First-principles data

formula	space group	system	method	remark	result	observed
Mg4Pt3	R-3m	-	hybrid DFT (HSE06)	-	electronic DOS in a window of about ±0.2 eV centered on the Fermi energy 0.280 states/eV per atom	-
Co12 Mo2 Ta1 W1	P-6m2	Nb_Mo, 1 in 6	DFT (r2SCAN)	-	energy of substitution -0.74 eV	-
B2 ScZn	Pm-3m	(110) surface, 7.0 Å film	DFT (r2SCAN)	-	electronic DOS in a window of about ±0.2 eV centered on the Fermi energy 0.945 states/eV per atom	-
TlSe-type In0.5Ga0.5Te	-	Rh_Ga, 1 in 8	SCAN+rVV10	doubtful: it includes the strain energy of another functional's geometry	energy of substitution 1.39 eV	-
ordered In0.2Al0.8As0.2Sb0.2P0.6	Cm	-	DFT-PBEsol	-	reciprocal of the direction-averaged inverse hole effective mass 0.336 mₑ; energy of mixing ΔE_mix (reference states: InAl4AsSb4 and InAl4AsP4, both in space group Imm2) 28.63 meV atom⁻¹	-
ordered InAs0.4Sb0.6	Imm2	-	MACE-MPA-0 (machine-learned potential)	-	Debye temperature Θ_D from the average sound velocity 187.9 K	-
Li2SrGeS4	I-42m	(100) surface, 6.5 Å film	hybrid DFT (HSE06)	-	computed lowest direct band-gap energy E_dir 4.035 eV	bulk Li2SrGeS4 (tetragonal, I-42m): band gap 3.75 eV
Pb3 S1 Se1 Te1	P3m1	Br_Se (site 2 of 2), 1 in 6	PET-OMat-S (machine-learned potential)	-	energy of substitution -0.42 eV	-